Computed values

formula	space group	system	functional	result
Ni(OH)2	P-3m1	scheme: MBD-FI, parts: layers	HSE06+MBD-FI (on r2SCAN+U+rVV10's structures)	exfoliation energy E_exf from HSE06 with the MBD-FI dispersion correction 36.0 meV/Å^2
Y2ScSi2	Immm	-	r²SCAN	bulk modulus B_0 83 GPa